Relaxed structures from a DFT study of Si3H8 adsorbed on Si-terminated C54-TiSi2(111) precovered with 1.7 C6H6 per nm²

They can include metastable forms and reference structures, such as a clean host or a free molecule. Learned potentials proposed many of the starting structures, and made any amorphous part.

A slab (C18H26Si67Ti32), relaxed in rev-vdW-DF2 with the first 40 atoms held:
143
Lattice="13.9682 0 0 -5.9337 13.0041 0 0 0 30" pbc="T T F"
Si 10.981 0.555 6
Si 1.509 2.181 6
Si 6.006 3.806 6
Si 10.502 5.432 6
Si 1.03 7.057 6
Si 5.526 8.683 6
Si -3.946 10.308 6
Si 0.551 11.934 6
Si 8.08 1.548 6.934
Si -1.392 3.174 6.934
Si 3.104 4.799 6.934
Si 7.601 6.425 6.934
Si -1.871 8.05 6.934
Si 2.625 9.676 6.934
Si 7.122 11.301 6.934
Si -2.35 12.927 6.934
Ti 13.449 0.798 7.256
Ti 3.977 2.423 7.256
Ti 8.473 4.049 7.256
Ti -0.999 5.674 7.256
Ti 3.498 7.3 7.256
Ti 7.994 8.925 7.256
Ti -1.478 10.551 7.256
Ti 3.019 12.176 7.256
Ti 6.051 0.165 8.19
Ti 10.548 1.791 8.19
Ti 1.076 3.416 8.19
Ti 5.572 5.042 8.19
Ti 10.068 6.667 8.19
Ti 0.597 8.293 8.19
Ti 5.093 9.918 8.19
Ti -4.379 11.544 8.19
Si 1.948 1.04 8.512
Si 6.445 2.666 8.512
Si 10.941 4.291 8.512
Si 1.469 5.917 8.512
Si 5.965 7.542 8.512
Si -3.506 9.168 8.512
Si 0.99 10.793 8.512
Si 5.486 12.419 8.512
Si 8.508 0.455 9.457
Si 13.004 2.077 9.457
Si 3.531 3.706 9.457
Si 8.026 5.333 9.455
Si -1.446 6.955 9.456
Si 3.05 8.585 9.455
Si 7.548 10.209 9.457
Si -1.922 11.831 9.456
Si 4.336 1.293 9.739
Si 8.833 2.921 9.736
Si -0.642 4.543 9.735
Si 3.853 6.174 9.729
Si 8.354 7.798 9.739
Si -1.117 9.422 9.737
Si 3.38 11.049 9.745
Si 7.877 12.673 9.738
Si 10.915 0.663 10.541
Si 1.444 2.29 10.55
Si 5.943 3.918 10.546
Si 10.434 5.54 10.547
Si 0.957 7.171 10.532
Si 5.456 8.797 10.525
Si -4.012 10.421 10.531
Si 0.491 12.044 10.547
Ti 6.819 1.529 11.136
Ti 11.314 3.151 11.133
Ti 1.837 4.782 11.133
Ti 6.337 6.408 11.138
Ti -3.134 8.032 11.139
Ti 1.362 9.651 11.135
Ti 5.859 11.28 11.142
Ti -3.611 12.904 11.135
Ti 13.366 0.937 11.898
Ti 3.893 2.556 11.903
Ti 8.386 4.19 11.897
Ti -1.086 5.81 11.898
Ti 3.408 7.436 11.901
Ti 7.921 9.067 11.905
Ti -1.556 10.689 11.899
Ti 2.937 12.319 11.909
Si 4.221 5.09 12.229
Si 4.696 0.22 12.275
Si 9.196 1.849 12.266
Si -0.282 3.473 12.272
Si 8.71 6.723 12.266
Si -0.759 8.348 12.277
Si 3.724 9.981 12.29
Si 8.236 11.603 12.272
Si 11.074 0.471 12.905
Si 1.598 2.078 12.913
Si 6.092 3.699 12.908
Si 10.59 5.336 12.91
Si 1.111 6.947 12.891
Si 5.607 8.593 12.868
Si -3.852 10.221 12.891
Si 0.641 11.826 12.908
H 8.296 3.31 15.424
H 6.126 10.609 15.449
H 4.917 5.881 15.52
H 7.593 12.616 15.545
H 3.159 4.12 15.553
H 7.271 1.058 15.67
C 8.915 2.458 15.717
C 2.889 5.163 15.73
C 3.874 6.153 15.706
C 7.191 10.496 15.67
C 8.014 11.623 15.72
H 10.735 3.618 15.81
H 7.088 8.341 15.838
C 8.338 1.194 15.859
C 10.283 2.633 15.936
C 3.527 7.49 15.913
H 4.296 8.266 15.89
C 7.731 9.224 15.878
H 0.783 4.741 15.957
C 1.557 5.512 15.956
C -4.587 11.477 15.968
H -3.939 12.356 15.987
C 9.096 9.077 16.131
C 9.128 0.105 16.231
C 1.21 6.851 16.168
C 2.196 7.84 16.15
C -4.045 10.204 16.17
C 11.074 1.542 16.3
H 0.166 7.122 16.345
H 9.519 8.082 16.286
H 1.925 8.886 16.309
H 2.747 12.118 16.338
H -2.976 10.09 16.356
C 10.496 0.279 16.453
H 12.143 1.677 16.476
H 5.182 12.434 16.746
H 4.304 10.194 17.495
H 6.063 7.115 18.423
Si 4.811 10.02 18.895
H 6.137 10.71 18.978
H 3.766 7.026 19.212
Si 5.071 7.735 19.353
H 3.154 12.489 20.09
H 1.959 10.383 20.246
Si 3.299 11.031 20.375
H 5.563 7.566 20.753
H 3.774 10.858 21.78

A slab (C18H26Si67Ti32), relaxed in rev-vdW-DF2 with the first 40 atoms held:
143
Lattice="13.9682 0 0 -5.9337 13.0041 0 0 0 30" pbc="T T F"
Si 10.981 0.555 6
Si 1.509 2.181 6
Si 6.006 3.806 6
Si 10.502 5.432 6
Si 1.03 7.057 6
Si 5.526 8.683 6
Si -3.946 10.308 6
Si 0.551 11.934 6
Si 8.08 1.548 6.934
Si -1.392 3.174 6.934
Si 3.104 4.799 6.934
Si 7.601 6.425 6.934
Si -1.871 8.05 6.934
Si 2.625 9.676 6.934
Si 7.122 11.301 6.934
Si -2.35 12.927 6.934
Ti 13.449 0.798 7.256
Ti 3.977 2.423 7.256
Ti 8.473 4.049 7.256
Ti -0.999 5.674 7.256
Ti 3.498 7.3 7.256
Ti 7.994 8.925 7.256
Ti -1.478 10.551 7.256
Ti 3.019 12.176 7.256
Ti 6.051 0.165 8.19
Ti 10.548 1.791 8.19
Ti 1.076 3.416 8.19
Ti 5.572 5.042 8.19
Ti 10.068 6.667 8.19
Ti 0.597 8.293 8.19
Ti 5.093 9.918 8.19
Ti -4.379 11.544 8.19
Si 1.948 1.04 8.512
Si 6.445 2.666 8.512
Si 10.941 4.291 8.512
Si 1.469 5.917 8.512
Si 5.965 7.542 8.512
Si -3.506 9.168 8.512
Si 0.99 10.793 8.512
Si 5.486 12.419 8.512
Si 8.508 0.454 9.456
Si 13.002 2.082 9.456
Si 3.53 3.705 9.455
Si 8.027 5.331 9.457
Si -1.446 6.957 9.456
Si 3.05 8.581 9.458
Si 7.549 10.208 9.457
Si -1.926 11.834 9.456
Si 4.337 1.295 9.735
Si 8.833 2.92 9.741
Si -0.64 4.546 9.735
Si 3.856 6.171 9.74
Si 8.354 7.795 9.738
Si -1.119 9.422 9.74
Si 3.379 11.047 9.736
Si 7.875 12.673 9.741
Si 10.917 0.669 10.538
Si 1.442 2.29 10.539
Si 5.939 3.915 10.537
Si 10.432 5.542 10.542
Si 0.964 7.168 10.549
Si 5.461 8.792 10.543
Si -4.01 10.42 10.54
Si 0.483 12.047 10.528
Ti 6.817 1.527 11.136
Ti 11.314 3.155 11.139
Ti 1.841 4.778 11.133
Ti 6.335 6.403 11.133
Ti -3.135 8.029 11.138
Ti 1.361 9.66 11.141
Ti 5.858 11.281 11.136
Ti -3.613 12.908 11.139
Ti 13.369 0.94 11.906
Ti 3.891 2.565 11.894
Ti 8.392 4.189 11.905
Ti -1.084 5.816 11.896
Ti 3.411 7.44 11.904
Ti 7.907 9.067 11.897
Ti -1.557 10.691 11.907
Ti 2.937 12.316 11.896
Si 4.698 0.225 12.265
Si 9.185 1.85 12.278
Si -0.277 3.475 12.264
Si 4.206 5.104 12.279
Si 8.705 6.725 12.274
Si -0.763 8.349 12.269
Si 3.733 9.978 12.271
Si 8.227 11.604 12.275
Si 11.066 0.45 12.893
Si 1.599 2.092 12.903
Si 6.087 3.711 12.89
Si 10.587 5.348 12.905
Si 1.118 6.957 12.912
Si 5.611 8.586 12.904
Si -3.863 10.207 12.895
Si 0.642 11.849 12.885
H 11.585 3.144 15.341
H -0.734 5.006 15.323
H 4.449 1.638 15.503
H 6.214 6.153 15.512
H 7.836 8.039 15.507
H -3.158 12.798 15.491
C -1.349 2.959 15.644
C -0.421 4.003 15.625
C 4.768 0.609 15.691
C -2.106 12.579 15.689
C 7.262 5.973 15.767
C 8.173 7.032 15.763
C 6.117 0.327 15.911
H 6.855 1.132 15.895
H 1.639 4.577 15.948
H -2.429 10.454 15.9
C -1.695 11.262 15.909
H 12.293 0.86 16.033
C 13.018 1.676 16.023
C 0.91 3.763 15.977
H 6.978 3.857 16.093
C 7.693 4.683 16.085
C 9.515 6.8 16.072
H 10.229 7.626 16.06
C -0.345 10.976 16.123
C 0.595 12.011 16.121
H -0.022 9.945 16.278
H 1.652 11.788 16.281
C 0.378 1.436 16.38
C 1.309 2.478 16.352
C 9.033 4.451 16.401
C 9.945 5.51 16.394
H 2.347 2.289 16.633
H 10.991 5.33 16.649
H 0.688 0.434 16.684
H 9.368 3.444 16.657
H 4.681 3.02 17.93
H 4.389 5.415 17.992
Si 4.541 4.196 18.849
H 1.385 3.924 19.391
H 7.694 4.527 19.376
Si 2.641 3.924 20.198
Si 6.453 4.395 20.193
H 2.738 2.633 20.942
H 6.573 3.188 21.064
H 6.317 5.597 21.069
H 2.575 5.038 21.19
